amorphous GeO2, reaction Ge-O + HF → Ge-F + H-O of one molecule with one Ge-O bond, at one 1.73 Å bond picked for a low transition state, with the attacked Ge bonded to 4 O, and the leaving O to 2 Ge at an angle of 130° to the bond / PBE0-D3(BJ) on r2SCAN+rVV10 geometries (remark: a learned potential made the glass) / calculated gap of the cell at Γ (before the molecule comes): 6.01 eV / calculated gap of the cell at Γ (with the molecule beside it, before it reacts): 5.99 eV
β-silicon nitride in P6<sub>3</sub>/m, no. 176, C<sub>i</sub> center, net spin 1 μB at charge -3 and 0 μB at charge -4, in a metastable form at charge -3 / HISS + one-dimensional multiphonon theory with HSE06 coupling (remark: one charge is never the lowest (negative U); the same atoms are lower as another defect; an unsure charge correction; the repulsion is overstated; such values missed their lab check badly, and real capture can be far faster) / direct multiphonon capture cross-section at 300 K (electron capture at charge -3): 4.2e-23 cm²
bare a-Al<sub>2</sub>O<sub>3</sub>, reaction MoO2Cl2 → MoO2Cl* + Cl* at a full inhibitor layer of (dimethylamino)trimethylsilane (bound by SiMe3(NMe2) → SiC4H12N* + CH3*; 0.9 per nm²), 1.11 nm² cell, gas at 10 Pa / transition-state theory on r2SCAN+rVV10 (remark: not checked against measurements; one patch of a glass that a learned potential made; with estimated vibrations) / Arrhenius activation energy of the reaction from the adsorbed state (400 °C): 1.34 eV / log10 of the prefactor of the reaction from the adsorbed state in s⁻¹ (400 °C): 13.2 / log10 of the rate constant of the reaction from the adsorbed state in s⁻¹ (400 °C): 3.2 / log10 of the reverse rate constant in s⁻¹ (400 °C): 6.7 / log10 of the forward rate per site in s⁻¹, ignoring the reverse reaction (400 °C): 1.2
bond scission of adsorbed CH<sub>2</sub>CHCHCH<sub>2</sub>O that gives CH<sub>2</sub>CHCHCH<sub>2</sub>* and O* on ruthenium (0001) / rev-vdW-DF2 (remark: not checked against measurements) / reaction energy (each species adsorbed separately): -1.00 eV
InGaZnO4 in P2/m, Se on O's site, with its cations ordered, on the O site with 1 Ga + 3 In neighbours at a mean 2.15 Å, net spin 0 μB at charge +6 and 1 μB at charge +5, in a metastable form at charge +6 / DFT-HSE06 (remark: it has rearranged away from the named sites; the same atoms are lower as another defect; a lower electronic state was found; one charge is never the lowest (negative U); an unsure charge correction; one vibration describes it poorly; such values missed their lab check) / Huang Rhys factor (charge +6, from the geometry of charge +5): 56 / effective phonon energy (charge +6, along the +6/+5 configuration coordinate): 44 meV / effective phonon energy (charge +5, along the +6/+5 configuration coordinate): 24 meV
amorphous In-Ga-Zn oxide (In:Ga:Zn = 2:1:1), In atom (bonded to 6 O; 3.38 Å from the defect) at interstitial H (charge -1; as H on metal; nearest metals Zn at 1.6 Å, In at 1.8 Å, In at 3.2 Å, In at 3.4 Å and Ga at 3.5 Å) / HSE06 on r2SCAN geometries (remark: such values missed their lab check, which had only other elements; a learned potential made the glass; usually not the lowest form at this charge; includes a lasting rearrangement of the glass; the sign means little, as η is near 1) / quadrupole coupling C_Q of ¹¹⁵In: 223 MHz
amorphous SiO2 with 4.1 OH per nm², reaction Ru(PhEt)(Et-chd) → Ru(PhEt)* + Et-chd (Ru(PhEt)(Et-chd) = (1-ethyl-1,4-cyclohexadiene)(ethylbenzene)ruthenium) at a full inhibitor layer of bis(dimethylamino)dimethylsilane (bound by SiMe2(NMe2)2 + H* → SiC4H12N* + C2H7N; 2.1 per nm²), 1.45 nm² cell, gas at 10 Pa / transition-state theory on HSE06-D3(BJ)//r2SCAN+rVV10 (remark: not checked against measurements; a spectator ligand has slipped on or left its metal; from a constrained structure, not a true saddle; one patch of a glass that a learned potential made; other bonds change too; the slab has a lower form; the true top may be higher; with estimated vibrations) / log10 of the net rate per site in s⁻¹, ignoring competing reactions (150 °C): -28.1 / log10 of the net rate per site in s⁻¹, ignoring competing reactions (250 °C): -23.2 / log10 of the net rate per site in s⁻¹, ignoring competing reactions (350 °C): -19.8
freestanding (111)-oriented monoclinic HfO<sub>2</sub> (P21/c) thin film with a thickness of 5 cation layers, at +1.5% biaxial strain, bare / r2SCAN+rVV10 (remark: not checked against measurements; the k-mesh can miss a band edge) / ionisation energy (mean of both faces): 7.09 eV / electron affinity (mean of both faces): 2.57 eV / calculated band gap (counting any surface states): 4.52 eV
an N dangling bond (backed by two Si) near the interface of Si3N4 on the polar faces of Al0.25Ga0.75N, 3.3 Å into the amorphous Si3N4 from interface 1, the metal face, (0001), of Al0.25Ga0.75N against Si3N4, total charge 0, reaction: N• + H2 → N-H + H / r2SCAN+rVV10 (remark: one path at one site in one model; not checked against measurements) / energy of the initial state relative to the neutral dangling bond alone and H2 in the gas: 0.34 eV / energy of the transition state relative to the neutral dangling bond alone and H2 in the gas: 0.52 eV / energy of the final state relative to the neutral dangling bond alone and H2 in the gas: -0.19 eV / reaction energy from separated reactants to separated products: -0.09 eV
*AlH(N(CH<sub>3</sub>)<sub>2</sub>) → *Al(N(CH<sub>3</sub>)<sub>2</sub>) + *H step on molybdenum (110) / optB88-vdW//rev-vdW-DF2 (remark: the same calculation in rev-vdW-DF2 missed its lab check; a bond is so stretched that an adsorbate may be little more than its pieces) / activation barrier from the adsorbed reactant: 0.02 eV
Pca21-phase HfO<sub>2</sub> in which Zr fills adjacent cation planes normal to b in turn, on 75% of the cation sites, stress-free, Zr24Hf8O64 cell, uniform polarization reversal with the polar and spacer layers swapping roles / HSE06 on r2SCAN+rVV10 geometries (remark: another path to the same state is lower) / calculated band gap (at the transition state): 6.34 eV
reaction Hf(CH<sub>3</sub>O)<sub>4</sub>(g) + SiH<sub>4</sub>(g) → Hf(CH<sub>3</sub>O)<sub>3</sub>(SiH<sub>3</sub>)(g) + CH<sub>3</sub>OH(g) / ωB97M-V//ωB97X-D3(BJ) / Eckart tunneling factor at the highest transition state (100 °C): 1 / Eckart tunneling factor at the highest transition state (200 °C): 1 / Eckart tunneling factor at the highest transition state (300 °C): 1 / Eckart tunneling factor at the highest transition state (400 °C): 1
gaseous HNO3, name: nitric acid / ωB97M-V//ωB97X-D3(BJ) / vertical ionization energy: 12.52 eV
Pt substituting for Te in free-standing monolayer 2H-MoTe<sub>2</sub> / dielectric-dependent range-separated hybrid r2SCAN (remark: such values missed their lab check) / transition level above valence band (+1/0): 0.17 eV / transition level below conduction band (+1/0): 1.74 eV / transition level relative to the vacuum level (+1/0): -5.23 eV / transition level above valence band (0/-1): 1.47 eV / transition level below conduction band (0/-1): 0.44 eV / transition level relative to the vacuum level (0/-1): -3.93 eV
H-terminated Ge(100)-(2×1) (one H per dimer atom), etch step (*Ge)2(*GeH)GeH + HF(g) + NH3(g) → (*Ge)2(*GeH)GeF + H2(g) + NH3(g) (HF replacing H, with NH3 as the proton's relay), 1.28 nm² cell / r2SCAN+rVV10 (remark: its k-points omit Γ, so the gap may be too wide) / lowest unoccupied level of the slab (after the step, with any gaseous product gone, relative to vacuum): -3.83 eV
gas-phase conversion of Pt(CH<sub>2</sub>CHCH<sub>2</sub>)<sub>2</sub> to Pt(CH<sub>2</sub>CHCH<sub>2</sub>)Cl via protonolysis by HCl with release of CH<sub>3</sub>CHCH<sub>2</sub> / ωB97M-V//ωB97X-D3(BJ) / Eckart tunneling factor at the highest transition state (100 °C): 1.8 / Eckart tunneling factor at the highest transition state (200 °C): 1.4 / Eckart tunneling factor at the highest transition state (300 °C): 1.3 / Eckart tunneling factor at the highest transition state (400 °C): 1.2